PET-MAD-S 1.6 (machine-learned potential) run on BaLuTe2H (P4/mmm) finished: formation energy = -1.48 eV/atom